{"formula": "Hf1 S8 Sn1 V2", "sg": "P2/m, #10", "xc": "HSE03", "net magnetic moment μ [μ_B/atom]": 0.2}
{"formula": "C4 Hf3 Mo1", "sg": "Pmmm, #47", "xc": "PET-OMat-S (machine-learned potential)", "bulk modulus [GPa]": 255}